HSE06 run on intermetallic Mn3Fe9NiPt2 (Cm) (remark: doubtful: it includes the strain energy of another functional's geometry) finished: ΔHf = 0.19 eV/atom
PBEsol run on TaNbRu4Co2 (Pmm2) finished: ΔHf = -0.17 eV/atom
PET-OMAD-S (machine-learned potential) run on W2GePt3 (Cm) finished: ΔHf = -0.13 eV/atom
r²SCAN run on intermetallic Fe5PtPdNi3 (Amm2) finished: ΔHf = -0.15 eV/atom
r²SCAN run on Au2InBS4 (I-4) finished: ΔHf = -0.28 eV/atom
MS2 run on cubic Pb2ScNbO6 (Fm-3m) (remark: doubtful: it includes the strain energy of another functional's geometry) finished: ΔHf = -2.31 eV/atom
MACE-MPA-0 (machine-learned potential) run on intermetallic Ti7Co (Pm-3) finished: ΔHf = 0.00 eV/atom
PBEsol run on LaCdGa (P63/mmc) finished: ΔHf = -0.50 eV/atom
PET-OMat-S (machine-learned potential) run on lanthanum copper germanide LaCuGe (P6_3/mmc) finished: ΔHf = -0.67 eV/atom
r²SCAN run on K2Ba2SbBi (P4mm) finished: ΔHf = -0.85 eV/atom
SevenNet-0 (machine-learned potential) run on La5Si2O12 (C2/m) finished: ΔHf = -3.13 eV/atom
HSE06 run on Au2HgSiS3Se (Cm) finished: ΔHf = -0.26 eV/atom
PBEsol run on strontium hexafluorozirconate (SrZrF6) (Fm-3m) finished: ΔHf = -3.86 eV/atom
PBEsol run on CoPdSe3 (R3c) finished: ΔHf = -0.29 eV/atom
LDA run on barium zirconium nitride BaZrN2 (R-3m) finished: ΔHf = -1.75 eV/atom
PBEsol run on rubidium sodium tantalum oxide Rb2NaTa3O9 (P-3m1) finished: ΔHf = -2.69 eV/atom